Simulation summary

the unimolecular decomposition of Al(SiH₃)Cl₂(g) to Al(SiH₃)Cl(g) and Cl(g) was studied in B2GP-PLYP-D3(BJ)//ωB97X-D3(BJ) (remark: not checked against measurements), where its bond dissociation energy at 0 K equals 4.93 eV.
Within r2SCAN+rVV10, the reaction [C5H7O2]* + Mo(cht)(CO)3 → [C5H7O2]Mo(cht)(CO)2* + CO (Mo(cht)(CO)3 = tricarbonyl(cycloheptatriene)molybdenum) at a full inhibitor layer of acetylacetone (enol) (bound by Hacac + OH* → C5H7O2* + H2O; 3.6 per nm²), less one molecule per cell, on amorphous Al₂O₃ film surface with an areal OH density of 7.2/nm² (1.11 nm² cell) (remark: one patch of a glass that a learned potential made; the slab has a lower form) is found to have a reacting Mo-O distance at the transition state of 2.41 Å and a reacting Mo-C distance at the transition state of 2.63 Å.
Mo_6/W₂N(001), tetragonal β-Mo₂N prototype, unterminated (unreacted with the surface) was studied in RPBE (remark: the same calculation in r2SCAN+rVV10 missed its lab check; rests on an intact structure that is metastable against reacting with the surface; the surface is metastable, as it has a lower form), where its energy of the heaped or upright form less the flat-lying form equals -0.14 eV.
Within PBE0-D3(BJ)/SMD//B3LYP-D4, the aqueous cleavage of the Si-O bond of Si(OSiH3)2(OH)-OSiH3 (a cluster model of SiO2) by water (helped by NH3) (3 further explicit waters, etchant at 1 mol/L, associative path) (remark: this method missed its lab check; the change with temperature is unreliable) is found to have a log10 of the Eyring rate per bond in s⁻¹ (80 °C, 1 mol/L of etchant) of 2.6.
W impurity at the bcc Mo Σ5 (310)[001] symmetric tilt GB (substituting for Mo, 6.37 solute atoms per nm²) was studied in LAK + Landauer transport (remark: the same calculation in r2SCAN missed its lab check on pure metals' clean boundaries; the solute hardly binds there; the solute's site lies off the boundary plane; may not be converged), where its specific resistance added to the clean boundary's equals 0.047 fΩ m², its specific resistance equals 0.750 fΩ m², its mean electron reflection probability equals 47.1 % and its Landauer conductance per area equals 0.6273 ×10¹⁵ S/m².
the ligand redistribution MoF₅(g) + SiH₂Cl₂(g) → MoClF₄(g) + SiH₂ClF(g) was studied in transition-state theory with Eckart tunneling on ωB97M-V//ωB97X-D3(BJ) (remark: not checked against measurements), where its log10 of the reaction probability per collision (100 °C, high-pressure limit) equals -7.7, its log10 of the reaction probability per collision (200 °C, high-pressure limit) equals -7.3, its log10 of the reaction probability per collision (300 °C, high-pressure limit) equals -7.0 and its log10 of the reaction probability per collision (400 °C, high-pressure limit) equals -6.8.
Within rev-vdW-DF2//r2SCAN+rVV10, the etch step (*O)3SiH + HF(g) + HF(g) → (*O)2SiHF + *OH + HF(g) (HF breaking the Si-O back bond, with a second HF as the proton's relay) on α-cristobalite SiO2(101) with 4.9 Si-H per nm² (1.63 nm² cell) (remark: not checked against measurements; a better way to the gas may need less) is found to have a desorption energy of the gaseous product of 0.32 eV.
the elementary step Rh(CH₂CHCH₂)₃* → Rh(CH₂CHCH₂)₂(CH₂CHCH)* + H* on NH-covered Rh(111) with 5.7 preadsorbed NH per nm² (1.57 nm² cell) was studied in rev-vdW-DF2 (remark: this method missed its lab check on clean surfaces' barriers; the barrier may be too low, as DFT didn't follow the whole path; any barrier to entering the layer is left out; DFT didn't follow the whole path), where its energy of the transition state relative to the gas-phase reactant equals 0.19 eV.